DFT results

compound, space group, method, remark, formation energy [eV/atom]
LiPtNiGa, "F4̄3m, No. 216", DFT-r2SCAN, -, -0.55
CoRhPt₄, "Cmmm, No. 65", TM, -, -0.06
Ti₆ZnBi₂, "P6̄2m, No. 189", DFT-PBEsol, -, -0.20
Nb₆Au₇, "R3̄m, No. 166", DFT-r2SCAN, -, 0.10
Sr₂Mg₂ZnAu₃Ga₄, "Cm, No. 8", MS-B86bl, doubtful: it includes the strain energy of another functional's geometry, -0.58
C6H8N2O2, P21/c, r²SCAN+D3(BJ), -, -0.14
CaMgYTaO₆, "F4̄3m, No. 216", DFT-r2SCAN, -, -3.22
MgZn₇S₅Se₃, "P3m1, No. 156", DFT-PBEsol, -, -0.80
W2AlInSe8, Cm, optB88-vdW, doubtful: it includes the strain energy of another functional's geometry, -0.38
Hf3TiS4Se4, P-3m1, vdW-DF-cx, doubtful: it includes the strain energy of another functional's geometry, -1.59
In4AsSb3, Pc, MACE-MPA-0 (machine-learned potential), -, -0.14
In3B2PAs4, Imm2, DFT-HSE06, doubtful: it includes the strain energy of another functional's geometry, 0.06
PtAgF6, R-3, DFT-r2SCAN, -, -1.45
Ti₃MoB₄, "R3̄m, No. 166", SCAN, doubtful: it includes the strain energy of another functional's geometry, -0.44
La4PtO8, Cmmm, DFT-r2SCAN, -, -2.92
CaZrNi₂Sb₂, "R3m, No. 160", revTPSS, doubtful: it includes the strain energy of another functional's geometry, -0.72
Y3ScO6, R3, DFT-HSE06, doubtful: it includes the strain energy of another functional's geometry, -3.69
scandium oxyfluoride (ScOF), "Pmmn, No. 59", rev-vdW-DF2, -, -3.90
AuCu₇, "Fm3̄m, No. 225", MACE-MPA-0 (machine-learned potential), -, 0.00
BaAs, P63/mmc, DFT-r2SCAN, -, -1.19
LiVRhTl, "F4̄3m, No. 216", vdW-DF-C09, -, 0.00
Pb₂IrO₄, "I4/mmm, No. 139", DFT-PBEsol, -, -0.84
CH7B3O, P-1, r²SCAN+D3(BJ), -, -0.14
Cs2Zn3Cd5P2As4, Fmm2, TM, doubtful: it includes the strain energy of another functional's geometry, -0.21